* MoN in #194, +1.6% biaxial strain in the (0001) plane: PET-OMat-S (machine-learned potential) strain energy per atom 10.69 meV per atom, average in-plane normal stress (+ tensile, − compressive) 10.33 GPa
* MgAl2S4 in Pnma, +2.25% biaxial strain in the (010) plane: PET-OMat-S+D3(BJ) (machine-learned potential) strain energy per atom 8.640 meV per atom, average in-plane normal stress (+ tensile, − compressive) 3.211 GPa